First-principles data

compound  system  theory  remark  zero-point correction to the activation energy of diffusion [eV]
an extra N atom in amorphous Mo2C  mean over cells  r2SCAN meta-GGA  not checked against measurements; a saddle's energy may be too low, if the glass itself settled; a most stable site has a host atom moved to another place, and a lower one may have been missed; a cell of the glass isn't fully settled; the settled glass's own saddles weren't calculated, which makes the barrier unsure; a learned potential made the glass  -0.02
an extra O atom in amorphous Zr41Si11N48  mean over cells  r2SCAN meta-GGA  not checked against measurements; a most stable site has a host atom moved to another place, and a lower one may have been missed; the glass itself settled at a site, which makes this unsure; leaves out a cell with no converged saddle; a learned potential made the glass  -0.02